With DFT (r2SCAN), we obtain for Sr3Ca3Zn2 (Pmmm) (1 + 1 superlattice) a formation energy of -0.1 eV/atom.
Calculations on cubic Cr$_2$As (#225) with PET-OMat-S (machine-learned potential) (remark: not the ground state) yield a formation energy of 0.2 eV/atom.
Calculations on orthorhombic AgNiCo$_4$ (#38) with DFT (r2SCAN) yield a formation energy of 0.2 eV/atom.
With r2SCAN+D3(BJ), we obtain for ZrTaSTe3 (P3m1) a formation energy of -0.9 eV/atom.
With PET-OMat-S (machine-learned potential), we obtain for Ir2SnGe (P-6m2) (3 + 3 superlattice) a formation energy of -0.2 eV/atom.
Calculations on RuB (P-6m2) with AM05 yield a formation energy of -0.4 eV/atom.
With PET-OMat-S (machine-learned potential), we obtain for rhombohedral MnAsTe$_2$ (#166) (2/2 superlattice) a formation energy of 0.1 eV/atom.
With BEEF-vdW, we obtain for hexagonal ordered MgPtAl$_{0.5}$Ga$_{0.5}$ (#187) (1/1 superlattice) a formation energy of -0.7 eV/atom.
Calculations on Ti2Mo2GeSi (P4mm) with DFT (LDA) (remark: doubtful: it includes the strain energy of another functional's geometry) yield a formation energy of -0.3 eV/atom.
With MS-PBEl, we obtain for trigonal Ru$_3$P$_2$ (#164) (remark: doubtful: it includes the strain energy of another functional's geometry) a formation energy of -0.4 eV/atom.
Calculations on tetragonal RuNb$_5$Si$_2$ (#115) with r2SCAN+D3(BJ)-ATM yield a formation energy of -0.5 eV/atom.
Calculations on tetragonal AlS (aluminium monosulfide) (#139) with rSCAN (remark: doubtful: it includes the strain energy of another functional's geometry) yield a formation energy of -0.9 eV/atom.
With MACE-MPA-0 (machine-learned potential), we obtain for monoclinic PtSnZr$_2$ (#12) (4/4 superlattice) a formation energy of -0.7 eV/atom.
Calculations on KNaNbCl2Br4 (Cm) (1 + 1 superlattice) with SevenNet-0 (machine-learned potential) yield a formation energy of -1.4 eV/atom.
With DFT-PBEsol, we obtain for tetragonal Zn$_2$Ru$_2$Y$_4$BC (#123) (1/1 superlattice) a formation energy of -0.3 eV/atom.
With DFT-PBEsol, we obtain for Cr2NiB2 (Immm) a formation energy of -0.4 eV/atom.